First-principles data

## Mg5S3Cl4 (space group C2/m)
DFT (r2SCAN) results
magnetic moment per atom: 0.0 μ_B/atom

## Cr3KSe3S2 (space group C2/m)
DFT-PBE results
maximum local magnetic moment: 2.80 Bohr magnetons
J_s: 0.00 T
energy by which FM order is favored over the best competing order: -52 meV per magnetic atom

## WBaRa2O6 (space group Fm-3m)
hybrid DFT (HSE06) results
calculated band-gap energy: 4.1 eV

## ZnBiNaO4 (space group Pc)
DFT (r2SCAN) results
mean atomic volume: 14 A^3/atom

## Cu2NbHf2Sc (space group P4/mmm)
DFT (r2SCAN) results
calculated band-gap energy: 0.0 eV

## ZnSrSi (space group P6_3/mmc)
DFT (r2SCAN) results
magnetic moment per atom: 0.0 μ_B/atom

## NiCsSb3 (space group P6_3/mmc)
r2SCAN+rVV10 results
mean atomic volume: 32 A^3/atom

## Mg2NiIr (space group Fm-3m)
DFT (r2SCAN) results
E_f: -0.3 eV per atom

## CuTeSeBr (space group P21/c)
r2SCAN+rVV10 results
mean atomic volume: 27 A^3/atom

## Li2EuBe2Ge2 (space group P63/mmc)
r2SCAN+rVV10 results
E_f: -0.4 eV per atom

## Cs2NaCuCl4 (space group Fddd)
DFT-PBE results
mass per unit volume: 3.03 g cm⁻³
atomization energy per atom: 2.99 eV per atom

## rubidium peroxide (space group Immm)
r2SCAN+rVV10 results
magnetic moment per atom: 0.0 μ_B/atom

## Ni3Sc2B6 (space group Cmmm)
DFT-PBE results
E_f: -0.6 eV per atom

## CoVTa (space group Cmcm)
DFT (r2SCAN) results
mass per unit volume: 11.80 g cm⁻³
energy relative to competing phases: 12 meV atom⁻¹
atomization energy per atom: 5.96 eV per atom
DOS at E_F: 1.11 per eV per atom

## As2SeS (space group P2_1)
r2SCAN+rVV10 results
magnetic moment per atom: 0.0 μ_B/atom

## molybdenum(III) oxide (space group Fddd)
r2SCAN+U results
mass per unit volume: 6.15 g cm⁻³

## In3Au2IrLu3 (space group P-62m), no spin
DFT (r2SCAN) results
shear modulus of elasticity: 41 GPa
Young's modulus of elasticity: 110 GPa

## SnLi3 (space group Fm-3m)
the RPA on formation and cohesion (on PBEsol's orbitals) results
RPA cohesive energy: 2.28 eV per atom

## Zr4ScCl5 (space group P-1)
r2SCAN+D4 results
magnetic moment per atom: 0.0 μ_B/atom

## perovskite calcium zirconium sulfide
r2SCAN+rVV10 results
mean atomic volume: 22 A^3/atom

## MgLu2Ag2Te5 (space group R3m)
r2SCAN+rVV10 results
mass per unit volume: 6.59 g cm⁻³
energy relative to competing phases: 42 meV atom⁻¹
atomization energy per atom: 3.95 eV per atom

## thallium tricyanomethanide (space group R-3c)
r2SCAN+rVV10 results
E_f: 0.4 eV per atom

## Rh2Ru4SrAs4 (space group Amm2)
DFT-PBE results
mean atomic volume: 16 A^3/atom

## AlPt2Li (space group Fm-3m)
DFT (r2SCAN) results
mean atomic volume: 13 A^3/atom